| Formula | System | Method | Remark | Result |
|---|---|---|---|---|
| CHCOH on Rh(100) | - | optB88-vdW//rev-vdW-DF2 | the same calculation in rev-vdW-DF2 missed its lab check on binding energies | harmonic ΔG_ads at 200 °C, 10 Pa -2.50 eV; harmonic ΔG_ads at 300 °C, 10 Pa -2.22 eV; harmonic ΔG_ads at 400 °C, 10 Pa -1.94 eV |
| Si-terminated hexagonal MoSi₂(101̄1) with adsorbed CH₂CHCHCH₂ | - | rev-vdW-DF2 | this method missed its lab check on binding energies | harmonic ΔG_ads at 200 °C, 10 Pa -0.15 eV; harmonic ΔG_ads at 300 °C, 10 Pa 0.13 eV; harmonic ΔG_ads at 400 °C, 10 Pa 0.41 eV |
| CH2CHNCH2 adsorbed on Al-terminated Ni2Al3(10-11) | - | RPBE//rev-vdW-DF2 | the same calculation in rev-vdW-DF2 missed its lab check on binding energies | harmonic ΔG_ads at 200 °C, 10 Pa -0.87 eV; harmonic ΔG_ads at 300 °C, 10 Pa -0.58 eV; harmonic ΔG_ads at 400 °C, 10 Pa -0.28 eV |
| CO adsorbed on Ir(100) | - | RPBE//rev-vdW-DF2 | the same calculation in rev-vdW-DF2 missed its lab check on binding energies | harmonic ΔG_ads at 200 °C, 10 Pa -0.73 eV; harmonic ΔG_ads at 300 °C, 10 Pa -0.50 eV; harmonic ΔG_ads at 400 °C, 10 Pa -0.28 eV |
| Ru(dmpd)2 adsorbed on Ru(0001) | dmpd: 2,4-dimethylpentadienyl | rev-vdW-DF2 | this method missed its lab check on binding energies | harmonic ΔG_ads at 200 °C, 10 Pa -0.21 eV; harmonic ΔG_ads at 300 °C, 10 Pa 0.07 eV; harmonic ΔG_ads at 400 °C, 10 Pa 0.34 eV |
| SiH₃N(CH₃)₂ surface species on ScSi(010) with Sc and Si in the topmost layer (axis lengths c < a < b) | - | r2SCAN+rVV10//rev-vdW-DF2 | the same calculation in rev-vdW-DF2 missed its lab check on binding energies; some starts fell apart, so it may be short-lived | harmonic ΔG_ads at 200 °C, 10 Pa -0.44 eV; harmonic ΔG_ads at 300 °C, 10 Pa -0.15 eV; harmonic ΔG_ads at 400 °C, 10 Pa 0.14 eV |
| CH₂CHNH₂ on the Co/Si-terminated (110) surface of CoSi₂ | - | rev-vdW-DF2 | this method missed its lab check on binding energies | harmonic ΔG_ads at 200 °C, 10 Pa -0.11 eV; harmonic ΔG_ads at 300 °C, 10 Pa 0.18 eV; harmonic ΔG_ads at 400 °C, 10 Pa 0.47 eV |
| atomic F adsorbed on Al/Cu-terminated η2-CuAl(001) (axes b < c < a) | - | rev-vdW-DF2 | this method missed its lab check on binding energies | harmonic ΔG_ads at 200 °C, 10 Pa -4.82 eV; harmonic ΔG_ads at 300 °C, 10 Pa -4.62 eV; harmonic ΔG_ads at 400 °C, 10 Pa -4.41 eV |
| SiCl3F adsorbed on Si-terminated ZrSi2(021) (axes c < a < b) | - | rev-vdW-DF2 | this method missed its lab check on binding energies | harmonic ΔG_ads at 200 °C, 10 Pa 0.86 eV; harmonic ΔG_ads at 300 °C, 10 Pa 1.09 eV; harmonic ΔG_ads at 400 °C, 10 Pa 1.33 eV |
| Al(N(CH₃)₂)(CH₃)₂ adsorbed on Al-terminated D0₂₃-ZrAl₃(110) | - | r2SCAN+rVV10//rev-vdW-DF2 | the same calculation in rev-vdW-DF2 missed its lab check on binding energies; some starts fell apart, so it may be short-lived | harmonic ΔG_ads at 200 °C, 10 Pa -0.67 eV; harmonic ΔG_ads at 300 °C, 10 Pa -0.36 eV; harmonic ΔG_ads at 400 °C, 10 Pa -0.05 eV |
| CO on the Si/Ti-terminated (0001) surface of Ti₅Si₃ | - | RPBE//rev-vdW-DF2 | the same calculation in rev-vdW-DF2 missed its lab check on binding energies; the program warned about an electronic state | harmonic ΔG_ads at 200 °C, 10 Pa -0.57 eV; harmonic ΔG_ads at 300 °C, 10 Pa -0.32 eV; harmonic ΔG_ads at 400 °C, 10 Pa -0.08 eV |
| O₂ on Al/Cu-terminated θ-CuAl₂(101) | - | rev-vdW-DF2 | this method missed its lab check on binding energies; some starts fell apart, so it may be short-lived | harmonic ΔG_ads at 200 °C, 10 Pa -1.84 eV; harmonic ΔG_ads at 300 °C, 10 Pa -1.59 eV; harmonic ΔG_ads at 400 °C, 10 Pa -1.35 eV |
| cyclo[CH2CH2CH2CHCH] adsorbed on Pt(111) | - | r2SCAN+rVV10//rev-vdW-DF2 | the same calculation in rev-vdW-DF2 missed its lab check on binding energies | harmonic ΔG_ads at 200 °C, 10 Pa -0.65 eV; harmonic ΔG_ads at 300 °C, 10 Pa -0.37 eV; harmonic ΔG_ads at 400 °C, 10 Pa -0.09 eV |
| CH₃ on the Al/Ru-terminated (110) surface of RuAl | - | optB88-vdW//rev-vdW-DF2 | the same calculation in rev-vdW-DF2 missed its lab check on binding energies | harmonic ΔG_ads at 200 °C, 10 Pa -0.86 eV; harmonic ΔG_ads at 300 °C, 10 Pa -0.61 eV; harmonic ΔG_ads at 400 °C, 10 Pa -0.37 eV |
| HfBr₄ on the Hf/N-terminated (100) surface of HfN | - | RPBE//rev-vdW-DF2 | the same calculation in rev-vdW-DF2 missed its lab check on binding energies | harmonic ΔG_ads at 200 °C, 10 Pa -1.16 eV; harmonic ΔG_ads at 300 °C, 10 Pa -0.87 eV; harmonic ΔG_ads at 400 °C, 10 Pa -0.59 eV |
| SiCl3CH2CHCH2 adsorbed on Ni/Si-terminated NiSi(010) (axes b < a < c) | - | rev-vdW-DF2 | this method missed its lab check on binding energies | harmonic ΔG_ads at 200 °C, 10 Pa -0.56 eV; harmonic ΔG_ads at 300 °C, 10 Pa -0.25 eV; harmonic ΔG_ads at 400 °C, 10 Pa 0.06 eV |
| HfI₄* on Si-terminated HfSi(210) (cell axes b < c < a) | - | optB88-vdW//rev-vdW-DF2 | the same calculation in rev-vdW-DF2 missed its lab check on binding energies | harmonic ΔG_ads at 200 °C, 10 Pa -1.98 eV; harmonic ΔG_ads at 300 °C, 10 Pa -1.70 eV; harmonic ΔG_ads at 400 °C, 10 Pa -1.42 eV |
| Al(Me-amd)I2 on CoAl(110) terminated by both Al and Co | Me-amd: N,N'-dimethylacetamidinate | RPBE//rev-vdW-DF2 | the same calculation in rev-vdW-DF2 missed its lab check on binding energies; an adsorbate has partly split | harmonic ΔG_ads at 300 °C, 10 Pa -0.01 eV; harmonic ΔG_ads at 400 °C, 10 Pa 0.27 eV |
| Al(Me-amd)(C2H5)2 adsorbed on Al-terminated NiAl(100) | Me-amd: N,N'-dimethylacetamidinate | rev-vdW-DF2 | this method missed its lab check on binding energies; a bond is so stretched that an adsorbate may be little more than its pieces | harmonic ΔG_ads at 200 °C, 10 Pa -1.43 eV; harmonic ΔG_ads at 300 °C, 10 Pa -1.05 eV; harmonic ΔG_ads at 400 °C, 10 Pa -0.67 eV |
| SiHI₃ adsorbed on the TiSi₂ (131) facet terminated by silicon and titanium (C54 structure, a axis shortest, c axis longest) | - | optB88-vdW//rev-vdW-DF2 | the same calculation in rev-vdW-DF2 missed its lab check on binding energies; some starts fell apart, so it may be short-lived | harmonic ΔG_ads at 200 °C, 10 Pa -1.68 eV; harmonic ΔG_ads at 300 °C, 10 Pa -1.42 eV; harmonic ΔG_ads at 400 °C, 10 Pa -1.16 eV |